First-principles data

formula & symmetry & functional & remark & formation enthalpy [eV atom⁻¹] \\
\hline
FeCoSi & Pnma, no. 62 & optB86b-vdW & doubtful: it includes the strain energy of another functional's geometry & -0.37 \\